Crystal, Space group, Theory, Remark, Result
RhSi, Pnma, r2SCAN + Boltzmann transport, this method missed its lab check, "EMFP at 295 K, ∥ a (ρλ product / phonon-limited resistivity) 4.49 nm; phonon-limited electron mean free path at 295 K along the b axis, calculated as ρλ divided by the phonon-limited resistivity 6.56 nm; c-axis electron mean free path at 295 K, ρλ/ρ_ph 4.68 nm; current-weighted electron mean free path along the a axis at 295 K 5.35 nm; current-weighted average electronic mean free path in the b direction at 295 K 9.03 nm; electron mean free path along [001], weighted by contribution to the current, at 295 K 4.94 nm"
WRh3, "P63/mmc, No. 194", RPBE + Boltzmann transport, the same calculation in r2SCAN missed its lab check, "EMFP at 295 K, ∥ a (ρλ product / phonon-limited resistivity) 4.85 nm; c-axis electron mean free path at 295 K, ρλ/ρ_ph 4.19 nm; current-weighted electron mean free path along the a axis at 295 K 6.70 nm; electron mean free path along [001], weighted by contribution to the current, at 295 K 5.60 nm"
δ-AuSn, -, r2SCAN + SOC + Boltzmann transport, the same calculation in r2SCAN missed its lab check, "EMFP at 295 K, ∥ a (ρλ product / phonon-limited resistivity) 9.27 nm; c-axis electron mean free path at 295 K, ρλ/ρ_ph 8.12 nm; current-weighted electron mean free path along the a axis at 295 K 9.41 nm; electron mean free path along [001], weighted by contribution to the current, at 295 K 9.26 nm"
C15 Al2Y, -, r2SCAN + SOC + Boltzmann transport, the same calculation in r2SCAN missed its lab check, "λ_mfp at 295 K, from ρλ/ρ_e-ph 6.20 nm; current-weighted mean electron scattering length λ_mfp at 295 K 7.67 nm"
Pd3In, Pm-3m, PBEsol + Boltzmann transport, the same calculation in r2SCAN missed its lab check, "λ_mfp at 295 K, from ρλ/ρ_e-ph 9.16 nm; current-weighted mean electron scattering length λ_mfp at 295 K 11.9 nm"
YNi2Si2, "I4/mmm, No. 139", r2SCAN + Boltzmann transport, this method missed its lab check, "EMFP at 295 K, ∥ a (ρλ product / phonon-limited resistivity) 5.58 nm; c-axis electron mean free path at 295 K, ρλ/ρ_ph 7.17 nm; current-weighted electron mean free path along the a axis at 295 K 6.91 nm; electron mean free path along [001], weighted by contribution to the current, at 295 K 8.14 nm"
Re2C, "P63/mmc, No. 194", r2SCAN + Boltzmann transport, this method missed its lab check, "EMFP at 295 K, ∥ a (ρλ product / phonon-limited resistivity) 14.6 nm; c-axis electron mean free path at 295 K, ρλ/ρ_ph 15.4 nm; current-weighted electron mean free path along the a axis at 295 K 14.9 nm; electron mean free path along [001], weighted by contribution to the current, at 295 K 16.2 nm"
Li2IrIn, F-43m, r2SCAN + Boltzmann transport, this method missed its lab check, "λ_mfp at 295 K, from ρλ/ρ_e-ph 15.2 nm; current-weighted mean electron scattering length λ_mfp at 295 K 16.3 nm"